Computed values

Calculations on rhombohedral Sn₂K₂O₃ (R3̄m) with r2SCAN, harmonic yield a lowest optical phonon at Γ (negative if imaginary) by r2SCAN of -47 cm⁻¹, a highest phonon at Γ without the LO shift by r2SCAN of 720 cm⁻¹, a lowest phonon among the waves that double the cell (negative if imaginary) by r2SCAN of -48 cm⁻¹, a most imaginary phonon (negative, or 0 if there is none) by r2SCAN of -48 cm⁻¹ and a top of the phonon spectrum by r2SCAN of 756 cm⁻¹.